At the r2SCAN meta-GGA level, LiGdMg14Se16 (I4/mmm, no. 139) (remark: the magnetic order is undecided) shows a net magnetization of 0.03 Bohr magnetons per atom.

At the r2SCAN meta-GGA level, Mo6C5 (P63/mmc, no. 194) shows a net magnetization of 0.00 Bohr magnetons per atom.